| Formula | Case | Method | Remark | Result |
|---|---|---|---|---|
| amorphous In-Ga-O with In:Ga = 3:1 | In atom (bonded to 6 O at 2.08 to 2.29 Å), defect-free, quenched sample 5 | HSE06 on r²SCAN geometries | such values missed their lab check, which had only other elements; a learned potential made the glass | ¹¹⁵In quadrupolar coupling constant C_Q 310 MHz |
| amorphous In-Ga-O with In:Ga = 2:1 | O atom (neighbours Ga at 1.92 Å (which has 6 O), In at 2.19 Å (5 O), In at 2.22 Å (6 O), In at 2.27 Å (6 O); 3.49 Å from the defect) at an O vacancy holding one H (charge +1; as H on metal; the missing O was bonded to 2 In and 2 Ga; nearest metals In at 1.9 Å, Ga at 2.0 Å, In at 2.1 Å, Ga at 2.9 Å and Ga at 3.6 Å) | HSE06 ΔSCF on r²SCAN geometries | not checked against measurements; a learned potential made the glass; includes a lasting rearrangement of the glass; without the cell's charged background, about 0.2 eV higher per unit of positive charge | ΔE_B(O 1s) with respect to the pristine-film O average -0.45 eV |
| initially bare Mo(211), after adsorbing 6.2 Br per nm² | 0.97 nm² cell | r²SCAN+rVV10 | from a provisional projection; r2SCAN+rVV10's magnetism here may be an artefact | mean ICOHP per Br–Mo bond, added Br with 2 Mo neighbours -2.49 eV; ICOBI bond index of the Br–Mo bonds, averaged over added Br with Mo coordination number 2 0.40 |
| beta-gallia | zirconium substitutional on gallium neighboring a gallium vacancy, on the Ga site with 4 O neighbours at a mean 1.84 Å and the Ga site with 4 O neighbours at a mean 1.84 Å, net spin 1 μB at charge -1 and 0 μB at charge -2, in a metastable form at charge -1 | DD-r²SCAN | it has rearranged away from the named sites; one charge is never the lowest (negative U); the host also self-traps holes; such values missed their lab check | luminescence band width at 0 K for capture of a hole by the defect with charge -2 0.56 eV |